First-principles data

Compound	Symmetry	Theory	Result
lanthanum zinc silicide La5ZnSi3	P-62m	r²SCAN	orbital-resolved DOS at E_F for La 5d (eV⁻¹ per La atom) 0.90; orbital-resolved DOS at E_F for La 4f (eV⁻¹ per La atom) 0.094; orbital-resolved DOS at E_F for Zn 3d (eV⁻¹ per Zn atom) 0.006; orbital-resolved DOS at E_F for Si 3p (eV⁻¹ per Si atom) 0.23
CuGeF6	P2_1/c	r²SCAN	hole mass 5° off [10−1] 6.1 m₀; effective hole mass parallel to b 20 m₀; hole eff. mass (22° from bc-plane normal) 40 m₀